DFT results

| crystal | system | functional | remark | energy of the molecule beside the bond before it reacts (relative to the free gas and the empty glass) [eV] |
|---|---|---|---|---|
| amorphous GeSe | reaction Ge-Ge + H2S → Ge-SH + H-Ge of one molecule with one Ge-Ge bond, at one 2.6 Å bond picked as typical, with the attacked Ge bonded to 3 Se and 1 Ge, and the leaving Ge to 2 Se and 1 Ge at angles of 94° and 103° to the bond | PBE0-D3(BJ) on r2SCAN+rVV10 geometries | not checked against measurements; a learned potential made the glass; other bonds change too | 0.62 |
| carbon-bridged OSG (SiCOH) with bridging CH2:O = 1:3 (model Si32C16O48H32) | reaction Si-O + CH3OH → Si-OCH3 + H-O of one molecule with one Si-O bond, at one 1.64 Å bond picked for a low product, with the attacked Si bonded to 3 O and 1 C, and the leaving O to 2 Si at an angle of 135° to the bond | r2SCAN+rVV10 | not checked against measurements; the glass is a bond-switching model | -0.48 |